According to r²SCAN, Li2Y2PaS6 (C2/m) has an electron band mass of 0.85 m_e.
At the r²SCAN level, Li3Pu3TaS8 (R-3m) shows a D(EF) with spin-orbit interaction of 0.35 per eV per atom.
According to r²SCAN, Mg4PdAg (No. 123) has a C_abs/V of a small sphere in water (400–700 nm) of 15 μm²/μm³ and a C_abs/V of a small sphere in water (700–1350 nm) of 4.3 μm²/μm³.
According to r²SCAN, CaMg30NbO32 (No. 123) has a closest Mg–O contact distance of 2.00 Å, a closest Ca–O contact distance of 2.13 Å and a closest Nb–O contact distance of 2.14 Å.
According to r²SCAN, Hf2Nb3P2 (No. 12) has a bulk modulus B of 178 GPa.
According to r²SCAN, Zr2V2SnSi (P4mm) has a Fermi-level DOS projected onto Zr 4d orbitals (per eV per Zr atom) of 0.53, a Fermi-level DOS projected onto V 3d orbitals (per eV per V atom) of 0.65, a Fermi-level DOS projected onto Sn 5s orbitals (per eV per Sn atom) of 0.005, a Fermi-level DOS projected onto Sn 5p orbitals (per eV per Sn atom) of 0.12 and a Fermi-level DOS projected onto Si 3p orbitals (per eV per Si atom) of 0.078.
At the r²SCAN+rVV10 level, K2ZnBr4 (No. 4) shows a linear pressure coefficient of Eg of -19.3 meV/GPa, a calculated band gap volume deformation potential of 0.27 eV, a calculated hydrostatic deformation potential of the lowest direct gap (dE/d ln V) of 0.27 eV and an incompressibility K of 14.3 GPa.
According to r²SCAN, Zr10C9 (No. 15) has a bulk modulus B of 207 GPa.
At the r²SCAN level, Mg3Cu8Ge (No. 160) shows a Bader partial charge averaged over Mg sites of 1.58 e, a Bader partial charge averaged over Cu sites of -0.54 e and a Bader partial charge averaged over Ge sites of -0.45 e.
At the r²SCAN+U level, AgNi(CO3)2 (No. 15) shows an EFG Vzz (C) of 2.81 ×10²¹ V/m² and a ηQ(C) of 0.07.
According to r²SCAN, Pr2Zn3Ge6 (Cmcm) has an ε2 at 3 eV excluding the intraband (Drude) term of 23 and an ε2 at 5 eV excluding the intraband (Drude) term of 8.9.
At the r²SCAN+U level, Ba2CrTiO6 (No. 139) shows a mean atomic volume of 12 Å^3/atom.